Computed values

crystal; space group; case; functional; remark; result
Au₃Ag₆In₂; -; (001) film, roughly 10 angstroms thick, using the ordered phase's crystallographic axes, outermost silver atoms replaced by copper; HISS; doubtful; electronic DOS in a window of about ±0.2 eV centered on the Fermi energy 0.248 states/eV per atom
BaMnGa₃; P4/mmm, no. 123; Ga-site Al, sublattice concentration 1/18; r2SCAN; doubtful: the k-mesh, or the interpolation on it, may be too coarse; "a-axis lattice constant 4.833 angstrom; cell length c 4.820 angstrom"
In₂Ga₂S₃Se₃; C2, no. 5; neutral vacancy on the Se sublattice (site 1 of 2), periodic cell with 30 atoms; TASK; -; "calculated maximum gap around the Fermi energy 0.540 eV; calculated E_gap (HOMO-LUMO) 0.000 eV"
SrCa₂Au; Pnma, no. 62; -; r2SCAN; -; mean atomic volume 36 Å3/atom
BaSrNCl; R3m; neutral Sr vacancy, 28-atom cell; r2SCAN+D3(BJ); -; "total spin magnetic moment of the cell 2 Bohr magnetons; largest local magnetic moment (spin contribution) 0.611 Bohr magnetons"
Zr₅SnSb₂; C2/c, no. 15; neutral H interstitial defect, supercell size: 32 atoms, reference: pure elements; PBEsol; -; defect formation energy -0.2 eV
NaBa₃Ta₂O₉; P3̄m1, no. 164; O-site F (next to 2 Ta), sublattice concentration 1/18; HSE06; -; substitution energy -4.1 eV
D022 NbPd₃; I4/mmm, no. 139; Nb-site In, sublattice concentration 1/9; HSE06; -; electronic DOS in a window of about ±0.4 eV centered on the Fermi energy 0.338 states/eV per atom